First-principles data

Task: estimate the transition-state theory on rev-vdW-DF2//r2SCAN+rVV10 result for the reaction Hf(NMe2)4 → C8H23HfN4* + H* (by C-H scission; Hf(NMe2)4 = tetrakis(dimethylamido)hafnium) at a full inhibitor layer of 3-hexyne (bound by hexyne → C6H9* + H*; 2.6 per nm²) on bare C54-TiSi2(001) (1.57 nm² cell, gas at 10 Pa) (remark: not checked against measurements; a product has no bond to the surface, and might desorb; assumes that the H is carried off; the slab has a lower form; with estimated vibrations).
Answer: log10 of the net rate per site in s⁻¹ at 150 °C, for this reaction in the absence of competing ones -20.5, log10 of the net rate per site in s⁻¹ at 250 °C, for this reaction in the absence of competing ones -17.9 and log10 of the net rate per site in s⁻¹ at 350 °C, for this reaction in the absence of competing ones -16.2

Q: What does transition-state theory on r2SCAN+rVV10 give for the reaction MoO2Cl2 → MoO2Cl* + Cl* on clean Ru(0001) (10 Pa gas pressure, 1.01 nm² cell) (remark: this method missed its lab check on sticking probabilities; an upper limit; no saddle was found; the adsorbed molecule has a nearly broken bond)?
A: The log10 of the net rate per site in s⁻¹ at 150 °C, for this reaction in the absence of competing ones is 4.3, the log10 of the net rate per site in s⁻¹ at 250 °C, for this reaction in the absence of competing ones is 4.2, the log10 of the net rate per site in s⁻¹ at 350 °C, for this reaction in the absence of competing ones is 4.2 and the log10 of the net rate per site in s⁻¹ at 450 °C, for this reaction in the absence of competing ones is 4.1.

Q: What does transition-state theory on r2SCAN+rVV10 give for the reaction Hf(NMe2)4 → Hf(NMe2)3* + NMe2* (Hf(NMe2)4 = tetrakis(dimethylamido)hafnium) at a full inhibitor layer of p-toluidine (bound by toluidine → C7H8N* + ½ H2; 2.0 per nm²) on clean W(110) (10 Pa gas pressure, 1.48 nm² cell) (remark: not checked against measurements; a by-product's leaving isn't counted; an unconfirmed saddle; other bonds change too; the inhibitors move aside, over an unknown barrier; with estimated vibrations)?
A: The log10 of the net rate per site in s⁻¹ at 150 °C, for this reaction in the absence of competing ones is -22.7, the log10 of the net rate per site in s⁻¹ at 250 °C, for this reaction in the absence of competing ones is -19.7 and the log10 of the net rate per site in s⁻¹ at 350 °C, for this reaction in the absence of competing ones is -17.6.

Task: estimate the transition-state theory on r2SCAN+rVV10 result for the reaction O-H* + MoF6 → O-MoF5* + HF at a full inhibitor layer of bis(dimethylamino)dimethylsilane (bound by SiMe2(NMe2)2 + H* → SiC4H12N* + C2H7N; 2.1 per nm²) on amorphous SiO2 with 4.1 OH per 100 Å² of surface (10 Pa gas pressure, 1.45 nm² cell) (remark: not checked against measurements; one patch of a glass that a learned potential made; the slab has a lower form; with estimated vibrations).
Answer: log10 of the net rate per site in s⁻¹ at 250 °C, for this reaction in the absence of competing ones -6.0, log10 of the net rate per site in s⁻¹ at 400 °C, for this reaction in the absence of competing ones -4.8 and log10 of the net rate per site in s⁻¹ at 550 °C, for this reaction in the absence of competing ones -4.0

Q: What does transition-state theory on optB88-vdW//r2SCAN+rVV10 give for the reaction N-H* + Ru(tmm)(CO)3 → N-Ru(CO)3(tmm·H)* (Ru(tmm)(CO)3 = tricarbonyl(trimethylenemethane)ruthenium) at a full inhibitor layer of benzoic acid (bound by PhCOOH + NH2* → C7H5O2* + NH3; 4.3 per nm²), less one molecule per cell, on a-Si3N4 surface bearing 4.3 NH2 groups and 4.3 NH groups per nm² (10 Pa gas pressure, 1.16 nm² cell) (remark: not checked against measurements; from a constrained structure, not a true saddle; its edge-sharing tetrahedra may be unusually reactive; one patch of a glass that a learned potential made; the product can fall back, so it assumes a further step that takes 1 s; the slab has a lower form; the true top may be higher; with estimated vibrations)?
A: The log10 of the net rate per site in s⁻¹ at 150 °C, for this reaction in the absence of competing ones is -32.3, the log10 of the net rate per site in s⁻¹ at 250 °C, for this reaction in the absence of competing ones is -28.7 and the log10 of the net rate per site in s⁻¹ at 350 °C, for this reaction in the absence of competing ones is -26.3.

Q: What does transition-state theory on r2SCAN+rVV10 give for the reaction C3H9OSi* + H2O → C3H10OSi + OH* at a full inhibitor layer of (dimethylamino)trimethylsilane (bound by SiMe3(NMe2) + H* → SiC3H9* + C2H7N; 2.8 per nm²) on model native oxide of Cu: Cu2O(100), bridging OH coverage 5.6 per nm² (10 Pa gas pressure, 1.43 nm² cell) (remark: this method missed its lab check on layers' densities and losses; no saddle was found)?
A: The log10 of the net rate per site in s⁻¹ at 150 °C, for this reaction in the absence of competing ones is -2.7, the log10 of the net rate per site in s⁻¹ at 250 °C, for this reaction in the absence of competing ones is -1.8, the log10 of the net rate per site in s⁻¹ at 350 °C, for this reaction in the absence of competing ones is -1.2 and the log10 of the net rate per site in s⁻¹ at 450 °C, for this reaction in the absence of competing ones is -0.7.

Q: What does transition-state theory on HSE06-D3(BJ)//r2SCAN+rVV10 give for the reaction O-H* + MoO2Cl2 → O-MoO2Cl* + HCl at a full inhibitor layer of benzenethiol (bound by PhSH + OH* → C6H5S* + H2O; 2.7 per nm²), less one molecule per cell, on amorphous Al2O3 with 7.2 OH per 100 Å² of surface (10 Pa gas pressure, 1.11 nm² cell) (remark: not checked against measurements; one patch of a glass that a learned potential made; the slab has a lower form; with estimated vibrations)?
A: The log10 of the net rate per site in s⁻¹ at 250 °C, for this reaction in the absence of competing ones is -0.1, the log10 of the net rate per site in s⁻¹ at 400 °C, for this reaction in the absence of competing ones is 0.0 and the log10 of the net rate per site in s⁻¹ at 550 °C, for this reaction in the absence of competing ones is 0.0.

Task: estimate the transition-state theory on r2SCAN+rVV10 result for the reaction RuCpEt(CO)2 → Ru(C5H5)Et(CO)* + CO* (RuCpEt(CO)2 = dicarbonyl(cyclopentadienyl)(ethyl)ruthenium) on clean Mo(110) (10 Pa gas pressure, 1.12 nm² cell) (remark: this method missed its lab check on sticking probabilities).
Answer: log10 of the net rate per site in s⁻¹ at 150 °C, for this reaction in the absence of competing ones 4.2, log10 of the net rate per site in s⁻¹ at 250 °C, for this reaction in the absence of competing ones 4.1, log10 of the net rate per site in s⁻¹ at 350 °C, for this reaction in the absence of competing ones 3.9 and log10 of the net rate per site in s⁻¹ at 450 °C, for this reaction in the absence of competing ones 3.6

Q: What does transition-state theory on r2SCAN+rVV10 give for the reaction O-H* + MoCl5 → O-MoCl4* + HCl at a full inhibitor layer of 3-hexyne (bound by hexyne + H* → C6H11*; 2.5 per nm²), less one molecule per cell, on amorphous HfO2 with 6.7 OH per 100 Å² of surface (10 Pa gas pressure, 1.19 nm² cell) (remark: not checked against measurements; from a constrained structure, not a true saddle; one patch of a glass that a learned potential made; the true top may be higher; with estimated vibrations)?
A: The log10 of the net rate per site in s⁻¹ at 250 °C, for this reaction in the absence of competing ones is 4.1, the log10 of the net rate per site in s⁻¹ at 400 °C, for this reaction in the absence of competing ones is 4.1 and the log10 of the net rate per site in s⁻¹ at 550 °C, for this reaction in the absence of competing ones is 4.0.

Task: estimate the transition-state theory on rev-vdW-DF2//r2SCAN+rVV10 result for the reaction Hf(NEtMe)4 → C12H31HfN4* + H* (by C-H scission; Hf(NEtMe)4 = tetrakis(ethylmethylamido)hafnium) at a full inhibitor layer of 3-hexyne (bound by hexyne → C6H9* + ½ H2; 2.7 per nm²), less one molecule per cell, on clean Cu(111) (10 Pa gas pressure, 1.48 nm² cell) (remark: not checked against measurements; a product has no bond to the surface, and might desorb; assumes that the H is carried off; the inhibitors move aside, over an unknown barrier; with estimated vibrations).
Answer: log10 of the net rate per site in s⁻¹ at 150 °C, for this reaction in the absence of competing ones -7.7, log10 of the net rate per site in s⁻¹ at 250 °C, for this reaction in the absence of competing ones -7.1 and log10 of the net rate per site in s⁻¹ at 350 °C, for this reaction in the absence of competing ones -6.6

Task: estimate the transition-state theory on r2SCAN+rVV10 result for the reaction O-H* + Hf(NMe2)4 → O-Hf(NMe2)3* + HNMe2 (Hf(NMe2)4 = tetrakis(dimethylamido)hafnium) at a full inhibitor layer of acetylacetone (enol) (bound by Hacac + OH* → C5H7O2* + H2O; 3.1 per nm²) on amorphous Ta2O5 with 4.7 OH per 100 Å² of surface (10 Pa gas pressure, 1.27 nm² cell) (remark: not checked against measurements; from a constrained structure, not a true saddle; one patch of a glass that a learned potential made; the separated products may be too high; the slab has a lower form; with estimated vibrations).
Answer: log10 of the net rate per site in s⁻¹ at 150 °C, for this reaction in the absence of competing ones -3.3, log10 of the net rate per site in s⁻¹ at 250 °C, for this reaction in the absence of competing ones -4.0 and log10 of the net rate per site in s⁻¹ at 350 °C, for this reaction in the absence of competing ones -4.4

Task: estimate the transition-state theory on r2SCAN+rVV10 result for the reaction Si(nPr)(OMe)3 → Si(nPr)(OMe)2* + OMe* (Si(nPr)(OMe)3 = trimethoxy(propyl)silane) on amorphous TiO2 with 4.1 OH per 100 Å² of surface (10 Pa gas pressure, 1.46 nm² cell) (remark: this method missed its lab check on sticking probabilities; one patch of a glass that a learned potential made; the product can fall back, so it assumes a further step that takes 1 s).
Answer: log10 of the net rate per site in s⁻¹ at 150 °C, for this reaction in the absence of competing ones 0.9, log10 of the net rate per site in s⁻¹ at 250 °C, for this reaction in the absence of competing ones -2.4, log10 of the net rate per site in s⁻¹ at 350 °C, for this reaction in the absence of competing ones -4.8 and log10 of the net rate per site in s⁻¹ at 450 °C, for this reaction in the absence of competing ones -6.4